Compound & Symmetry & System & Functional & Remark & Result \\
\hline
Hf$_4$ZrN$_6$ & C2/m, monoclinic & gap: HSE06 & an index that was given by hand & with an index that was given by hand & mask ΔBF between two pitches 10.3 nm; layer thickness d (OD = 3, λ = 193 nm) 75 nm; contrast for dense lines and spaces on the mask 99.8 %; n (film, λ = 193 nm) 4.20; extinction coefficient κ of the film at a wavelength of 193 nm 1.28 \\
Sc8ZrN6 & R-3 & gap: HSE06 & Meep, on r2SCAN & - & mask ΔBF between two pitches 6.4 nm; contrast for dense lines and spaces on the mask 99.1 % \\
PaSc3Ru3 & R3m & gap: HSE06 & Meep, on r2SCAN & - & mask ΔBF between two pitches 10.7 nm; contrast for dense lines and spaces on the mask 92.0 % \\
SmRu$_2$Si$_2$ & I4/mmm, tetragonal & gap: HSE06 & Meep, on r2SCAN & - & mask ΔBF between two pitches 6.9 nm; contrast for dense lines and spaces on the mask 99.2 % \\